Simulation summary

crystal, space group, method, result
Zr2Au3Ga, Fmmm, DFT (r2SCAN), bulk elastic modulus 144 GPa
Ba₄PbTeBr₂, P2/m, r2SCAN+rVV10, average Bader volume per Ba atom 31.7 Å³; average Bader volume per Pb atom 61.2 Å³; average Bader volume per Te atom 56.0 Å³; average Bader volume per Br atom 43.9 Å³
Pt₂TiAl, Pmmm, DFT (r2SCAN), V/N 14.9 Å3/atom
LaPdPt4, P-6m2, DFT (r2SCAN), N(EF) 0.62 per eV per atom
La₃Y₂Bi₃, P6₃/mcm, r2SCAN+rVV10, V/N 32.1 Å3/atom
Tl₄SIF, P2₁/m, r2SCAN+rVV10, average Bader volume per Tl atom 29.8 Å³; average Bader volume per S atom 29.1 Å³; average Bader volume per I atom 44.7 Å³; average Bader volume per F atom 14.6 Å³
Mn₃In₂I₈, C2/m, r2SCAN+U+rVV10, net magnetization 0.00 μ_B/atom
C3H8ClNO2, P21/c, r2SCAN+rVV10, mean net atomic charge of C from Bader analysis 0.79 e; mean net atomic charge of H from Bader analysis 0.24 e; mean net atomic charge of O from Bader analysis -1.20 e; mean net atomic charge of N from Bader analysis -1.16 e; mean net atomic charge of Cl from Bader analysis -0.76 e
MnPt5, P-62m, DFT (r2SCAN), net magnetization 0.00 μ_B/atom
Hf₃GeO₈, I-42m, DFT (r2SCAN), pressure derivative of the band gap 7.0 meV/GPa; computed dE_g/d ln V -1.59 eV; computed hydrostatic deformation potential of the lowest direct gap (dE/d ln V) -3.27 eV; bulk modulus B 227 GPa
weberite Na₂CuGaF₇, -, DFT (r2SCAN), net magnetization 0.00 μ_B/atom
Pd2HfGe, Cmcm, DFT (r2SCAN), interband part of Im ε(ω) at a photon energy of 3 eV 14; interband part of Im ε(ω) at a photon energy of 5 eV 8.4
Zn₂NI, Pnma, DFT (r2SCAN), pressure derivative of the band gap 67.3 meV/GPa; computed dE_g/d ln V -4.18 eV; computed hydrostatic deformation potential of the lowest direct gap (dE/d ln V) -3.91 eV; bulk modulus B 62.1 GPa
Ba₃B₂S₆, C2/m, r2SCAN+rVV10, main component Vzz of the EFG tensor at B 2.34 ×10²¹ V/m²; ηQ(B) 0.27; unsigned quadrupole coupling constant (QCC) of B 2.29 MHz; highest ν_NQR(B) 1.16 MHz
CaLa₂Ru, C2/m, DFT (r2SCAN), shortest La–Ru distance 2.67 Å; shortest Ca–Ru distance 3.33 Å
MgMn₂WO₆, P2₁/c, hybrid DFT (HSE06), computed energy band gap 3.39 eV
C₁₅H₁₅N₃O₅Zn, P-1, r2SCAN+rVV10, shortest N–H distance 1.02 Å; shortest H–C distance 1.08 Å; shortest C–O distance 1.23 Å; shortest N–C distance 1.33 Å; first-neighbor distance r(C–C) 1.38 Å; shortest Zn–O distance 1.98 Å
C₁₄H₁₄N₄O₃S, P2₁, r2SCAN+rVV10 shifted to the HSE06 gap, zero-frequency electronic refractive index 1.79; high-frequency dielectric constant 3.22; refractive index at 589 nm 1.84; birefringence Δn at long wavelengths 0.335; Δn at 589 nm 0.374; Abbe no. 22
Rb₃Ce₂PaS₆, C2/m, r2SCAN+rVV10, N(EF) 0.57 per eV per atom
Rb₂NaAsCl₆, I4/m, r2SCAN+rVV10, heat of formation -1.73 eV atom⁻¹
La₂OBr₃, C2/m, r2SCAN+rVV10, convex hull distance ΔE_hull 25 meV per atom; E_coh per atom 5.31 eV atom⁻¹; crystallographic density Dx 5.26 g/cm3
SrNbO3, Cmcm, DFT (r2SCAN), 11 component of the elastic stiffness tensor in Voigt notation 414 GPa; 12 component of the elastic stiffness tensor in Voigt notation 87.6 GPa; 13 component of the elastic stiffness tensor in Voigt notation 50.2 GPa; 22 component of the elastic stiffness tensor in Voigt notation 257 GPa; 23 component of the elastic stiffness tensor in Voigt notation 105 GPa; 33 component of the elastic stiffness tensor in Voigt notation 335 GPa
WFe₄Zn, F-43m, DFT (r2SCAN), N(EF) 0.56 per eV per atom
C₁₇H₁₁BrN₂, P-1, r2SCAN+rVV10 shifted to the HSE06 gap, computed absorption onset relative to the band gap 0.09 eV; direct absorption onset at α = 10 μm⁻¹ 2.47 eV; coefficient of direct absorption for 589 nm light 0.00 per μm; η_max of an ideal 0.5 μm thick solar cell (direct transitions only) 13.1 %
La2IrAl3, R-3m, DFT (r2SCAN), 11 component of the elastic stiffness tensor in Voigt notation 155 GPa; 12 component of the elastic stiffness tensor in Voigt notation 59.2 GPa; 13 component of the elastic stiffness tensor in Voigt notation 67.4 GPa; 33 component of the elastic stiffness tensor in Voigt notation 152 GPa; 44 component of the elastic stiffness tensor in Voigt notation 59.5 GPa; 14 component of the elastic stiffness tensor in Voigt notation -3.3 GPa
K₂SnF₈, C2/m, DFT (r2SCAN), ΔE(VB1–VB2) 0.00 eV
BaInSn, Imm2, DFT (r2SCAN), real relative permittivity (n² − k²) at 633 nm 5.8; imaginary permittivity ε″ at 633 nm 22
CaSc₂S₄, Fd-3m, DFT (r2SCAN), me* 0.71 m_0
KMg₄Mn₆O₁₅, Im-3m, r2SCAN+U, magnetization 0.86 T; spin polarisation at the Fermi level 100 %
SrPdRuO₆, P312, DFT (r2SCAN), magnetization 0.19 T; spin polarisation at the Fermi level 100 %
La₈Cu₂Zn, C2/m, DFT (r2SCAN), 11 component of the elastic stiffness tensor in Voigt notation 61.9 GPa; 12 component of the elastic stiffness tensor in Voigt notation 17.2 GPa; 13 component of the elastic stiffness tensor in Voigt notation 26.4 GPa; 22 component of the elastic stiffness tensor in Voigt notation 53.4 GPa; 23 component of the elastic stiffness tensor in Voigt notation 27.6 GPa; 33 component of the elastic stiffness tensor in Voigt notation 48.8 GPa
Ra₂AlAmO₅, P2₁, DFT (r2SCAN), main component Vzz of the EFG tensor at Al -1.30 ×10²¹ V/m²; ηQ(Al) 0.45; unsigned quadrupole coupling constant (QCC) of Al 4.60 MHz; highest ν_NQR(Al) 1.33 MHz